Calculated properties

formula; space group; case; theory; remark; volume per atom [Å^3/atom]
Bi2RuFeO6; R3; -2.4% biaxial strain in the (0001) plane; PBE; not the ground state; 12.7